First-principles data

Rh(CH2CHCH2)(CO)2 + PH3 → Rh(PH2)(CO)2 + CH3CHCH2 TS (protolysis, gas phase), singlet channel, step 2 out of 2 by ωB97X-D3(BJ) -> r_H–C (bond formed during the reaction) 1.61 Å, MBO(H–C) for the bond formed during the reaction 0.35
Ga(CH3)2I + HI → Ga(CH3)I2 + CH4 TS (protolysis, gas phase), on the singlet potential energy surface by ωB97X-D3(BJ) -> incipient H–C bond distance 1.60 Å, forming-bond H-C Mayer BO 0.23